DFT results

At the r2SCAN+rVV10 level, a polar o-phase (Pca21) HfO₂ (101) film with 8 layers of metal ions and vacuum on both sides (polar axis along c, each face with 3 extra O in peroxide form per 36 Å² surface cell) (remark: not checked against measurements; it may have no barrier to the lower form; only metastable) shows an average net cation charge from Bader analysis in cation layer 7, counted from the face with positive bound charge of 2.64 e and an average net cation charge from Bader analysis in cation layer 8, counted from the face with positive bound charge of 2.62 e.
At the r2SCAN+rVV10 level, a freestanding (011)-oriented monoclinic Hf₀.₅Zr₀.₅O₂ (P21/c) thin film with a thickness of 8 cation layers (Hf and Zr planes interleaved one by one, -1.5% applied biaxial strain, both faces bare) (remark: not checked against measurements) shows an average Bader charge per cation in cation layer 7 from the higher-E_vac surface of 2.63 e and an average Bader charge per cation in cation layer 8 from the higher-E_vac surface of 2.58 e.
At the r2SCAN+rVV10 level, a polar o-phase (Pca21) ZrO₂ (011) film with 8 layers of metal ions and vacuum on both sides (c as the polar axis, 3 surface oxygen exchanged one-for-one for NH on each side per 38 Å² cell) (remark: not checked against measurements; it may have no barrier to the lower form; only metastable) shows an average net cation charge from Bader analysis in cation layer 7, counted from the face with positive bound charge of 2.61 e and an average net cation charge from Bader analysis in cation layer 8, counted from the face with positive bound charge of 2.53 e.